{"compound": "marcasite FeS₂(100) surface", "space_group": "Pnnm, orthorhombic", "system": "11.0 Å film", "method": "DFT-r2SCAN", "surface energy σ [J/m2]": 2.05}
{"compound": "V₈Co(110) surface", "space_group": "I4/mmm, tetragonal", "system": "12.3 Å film", "method": "MACE-MPA-0 (machine-learned potential)", "surface energy σ [J/m2]": 2.60}
{"compound": "CaCoNiGe₂(100) surface", "space_group": "I4̄m2, tetragonal", "system": "4.0 Å film", "method": "optB88-vdW", "remark": "doubtful: it includes the strain energy of another functional's geometry", "surface energy σ [J/m2]": 1.47}
{"compound": "GdSn₂(010) surface", "space_group": "Cmcm, orthorhombic", "system": "8.1 Å film", "method": "DFT-PBEsol", "surface energy σ [J/m2]": 1.07}
{"compound": "Mg₃Y₂(110) surface", "space_group": "P4/mmm, tetragonal", "system": "7.9 Å film", "method": "DFT-r2SCAN", "surface energy σ [J/m2]": 0.96}
{"compound": "In₄GaAs₅(100) surface", "space_group": "I4̄m2, tetragonal", "system": "6.4 Å film", "method": "DFT-r2SCAN", "surface energy σ [J/m2]": 0.63}
{"compound": "Rb₃CrH₆(110) surface", "space_group": "Fm3̄m, cubic", "system": "6.2 Å film", "method": "DFT-PBEsol", "surface energy σ [J/m2]": 0.29}
{"compound": "FeCo₃(112̄0) surface", "space_group": "R3̄m, rhombohedral", "system": "7.4 Å film", "method": "DFT-HSE06", "remark": "doubtful: it includes the strain energy of another functional's geometry", "surface energy σ [J/m2]": 2.24}
{"compound": "Sc₆Sn₂O(0001) surface", "space_group": "P3̄m1, trigonal", "system": "20.4 Å film", "method": "r2SCAN+D3(BJ)-ATM", "surface energy σ [J/m2]": 1.47}
{"compound": "NbV₂C(010) surface", "space_group": "Cmcm, orthorhombic", "system": "13.2 Å film", "method": "r2SCAN+D3(BJ)-ATM", "surface energy σ [J/m2]": 3.33}
{"compound": "FeSeS", "space_group": "P21/c", "system": "(010) surface, 11.0 Å film", "method": "DFT-r2SCAN", "surface energy σ [J/m2]": 1.22}
{"compound": "In₂Al₂AsSb₃(112̄0) surface", "space_group": "P3m1, trigonal", "system": "6.6 Å film", "method": "DFT-r2SCAN", "surface energy σ [J/m2]": 0.52}